With GFN1-xTB (tight binding), we obtain for NbMoS2Se2 (P3m1) (+0.8% biaxial strain in the (0001) plane) a density of states within about 0.2 eV of the Fermi level of 0.791 states/eV per atom, an energy relative to the unstrained cell of 1.140 meV/atom and a mean in-plane stress, positive in tension of 1.139 GPa.
Calculations on BaFeCoAs2 (I-4m2) (-2% biaxial strain in the (001) plane) with PBE yield a density of states within about 0.2 eV of the Fermi level of 0.571 states/eV per atom, an energy relative to the unstrained cell of 7.537 meV/atom and a mean in-plane stress, positive in tension of -3.011 GPa.
Experimentally, SrCoO3 (Pm-3m) has an ordered moment of 2.1 μB (cubic perovskite, polycrystal, for Co, electrochemical synthesis). Calculations on cubic perovskite SrCoO3 (Pm-3m) with LDA yield a density of states within about 0.2 eV of the Fermi level of 0.693 states/eV per atom, a spin polarisation near the Fermi level of -74.86 % and a largest spin moment on one atom of 1.821 μB.
With TPSS, we obtain for FePtNi6 (Pmm2) a density of states within about 0.2 eV of the Fermi level of 1.276 states/eV per atom, a spin polarisation near the Fermi level of -72.55 % and a largest spin moment on one atom of 2.974 μB.
Calculations on MnFePtCo5 (Pmmm) (-1% uniaxial strain along [010]) with PBE yield a density of states within about 0.2 eV of the Fermi level of 1.194 states/eV per atom, a spin polarisation near the Fermi level of -43.65 %, a largest spin moment on one atom of 3.055 μB, an energy relative to the unstrained cell of 0.894 meV/atom and a uniaxial stress, positive in tension of -2.415 GPa.
With PBE, we obtain for Re (P63/mmc) (+3% uniaxial strain along [0001]) a density of states within about 0.2 eV of the Fermi level of 0.708 states/eV per atom, a mean Fermi velocity of 5.629 10⁵ m/s, an energy relative to the unstrained cell of 22.26 meV/atom and a uniaxial stress, positive in tension of 15.85 GPa.
With GFN1-xTB (tight binding), we obtain for WS3 (Imma) (+2% biaxial strain in the (010) plane) a density of states within about 0.2 eV of the Fermi level of 0.551 states/eV per atom, an energy relative to the unstrained cell of 9.155 meV/atom and a mean in-plane stress, positive in tension of 3.328 GPa.
Calculations on Zn3PBi (Pmm2) (+2.4% biaxial strain in the (001) plane) with WC yield a density of states within about 0.2 eV of the Fermi level of 0.224 states/eV per atom and a mean in-plane stress, positive in tension of 1.226 GPa.
With r2SCAN, we obtain for TaVCo6 (P-6m2) (at 12 GPa) a density of states within about 0.2 eV of the Fermi level of 0.758 states/eV per atom.
With rSCAN, we obtain for V2SSe2 (P-3m1) a density of states within about 0.2 eV of the Fermi level of 0.703 states/eV per atom, a spin polarisation near the Fermi level of 100 % and a largest spin moment on one atom of 2.007 μB.
Calculations on TaReSe4 (P-6m2) (at 1.5 GPa) with PBEsol yield a density of states within about 0.2 eV of the Fermi level of 0.771 states/eV per atom.
With WC, we obtain for WCu (R-3m) a density of states within about 0.2 eV of the Fermi level of 0.620 states/eV per atom and a mean Fermi velocity of 5.735 10⁵ m/s.
With WC, we obtain for CdPt7 (Fm-3m) (remark: doubtful) a density of states within about 0.2 eV of the Fermi level of 1.106 states/eV per atom.
With PBE, we obtain for Ti3MoRuCo (P4mm) (-0.5% biaxial strain in the (001) plane) a density of states within about 0.2 eV of the Fermi level of 0.761 states/eV per atom, a spin polarisation near the Fermi level of -7.20 %, a largest spin moment on one atom of 0.517 μB, an energy relative to the unstrained cell of 1.004 meV/atom and a mean in-plane stress, positive in tension of -1.860 GPa.
Calculations on Fe2CoIn (P4/mmm) with revPBE yield a density of states within about 0.2 eV of the Fermi level of 0.814 states/eV per atom, a mean Fermi velocity of 2.413 10⁵ m/s, a spin polarisation near the Fermi level of -60.64 % and a largest spin moment on one atom of 2.540 μB.
With PBEsol, we obtain for Na3Sb (Pmm2) (at 1 GPa) (remark: doubtful) a density of states within about 0.2 eV of the Fermi level of 0.208 states/eV per atom and a mean Fermi velocity of 7.055 10⁵ m/s.
Calculations on Pb2Ti2P3F3 (Pmmm) with PBEsol yield a density of states within about 0.2 eV of the Fermi level of 0.478 states/eV per atom.
Calculations on famatinite Cu3SbS4 (I-42m) with r2SCAN yield a density of states within about 0.2 eV of the Fermi level of 0.142 states/eV per atom.
Calculations on HfB2 (P6/mmm) (on the lattice of TiB2) with LDA yield a density of states within about 0.2 eV of the Fermi level of 0.094 states/eV per atom.
Calculations on PtPdTe4 (P2/m) with PBE yield a density of states within about 0.2 eV of the Fermi level of 0.457 states/eV per atom.
With PBEsol, we obtain for Ti2PdPtSi4 (Pm) (remark: doubtful) a density of states within about 0.2 eV of the Fermi level of 0.307 states/eV per atom.
Calculations on Pt2NiCu3 (Cm) with PBEsol (remark: doubtful: the average over energy may be far from the value at the Fermi level itself, and can even change the other way) yield a density of states within about 0.2 eV of the Fermi level of 0.776 states/eV per atom.
With r2SCAN, we obtain for Cr2WMoN4 (P3m1) (-3% biaxial strain in the (0001) plane) a density of states within about 0.2 eV of the Fermi level of 0.480 states/eV per atom.
Calculations on Ba2RuTaO6 (Fm-3m) (+3% uniaxial strain along [001]) with WC yield a density of states within about 0.2 eV of the Fermi level of 0.366 states/eV per atom, a spin polarisation near the Fermi level of -71.07 % and a largest spin moment on one atom of 0.628 μB.
With PBEsol, we obtain for WRuO4 (Cmmm) (-2.25% biaxial strain in the (100) plane, other dimensions held) a density of states within about 0.2 eV of the Fermi level of 0.434 states/eV per atom, an energy relative to the unstrained cell of 25.38 meV/atom and a mean in-plane stress, positive in tension of -17.62 GPa.
With PBEsol, we obtain for Ba2FeVO6 (Pmm2) (-1.6% uniaxial strain along [100]) a density of states within about 0.2 eV of the Fermi level of 0.266 states/eV per atom, a spin polarisation near the Fermi level of -40.64 %, a largest spin moment on one atom of 3.168 μB, an energy relative to the unstrained cell of 1.920 meV/atom and a uniaxial stress, positive in tension of -3.217 GPa.
With PBEsol, we obtain for LiOsO3 (R-3c) (+1.5% biaxial strain in the (0001) plane, other dimensions held) a density of states within about 0.2 eV of the Fermi level of 0.566 states/eV per atom, an energy relative to the unstrained cell of 6.361 meV/atom and a mean in-plane stress, positive in tension of 6.564 GPa.
Calculations on rock-salt YSb (Fm-3m) with LDA yield a density of states within about 0.2 eV of the Fermi level of 0.146 states/eV per atom.
Calculations on TiTaCu2 (Fm-3m) with revPBE yield a density of states within about 0.2 eV of the Fermi level of 1.189 states/eV per atom and a mean Fermi velocity of 1.965 10⁵ m/s.
Calculations on Ba2RuNbO6 (P4/mmm) (+3% uniaxial strain along [110], other dimensions held) with LAK yield a density of states within about 0.2 eV of the Fermi level of 0.216 states/eV per atom, a spin polarisation near the Fermi level of -81.53 % and a largest spin moment on one atom of 0.834 μB.
With PBE+D3(BJ), we obtain for TiCl2 (P-3m1) (at 0.5 GPa) a density of states within about 0.2 eV of the Fermi level of 0.653 states/eV per atom, a spin polarisation near the Fermi level of 12.35 % and a largest spin moment on one atom of 0.103 μB.
Calculations on PbBe2Ge2 (P4/nmm) with PBEsol (remark: doubtful) yield a density of states within about 0.2 eV of the Fermi level of 0.221 states/eV per atom.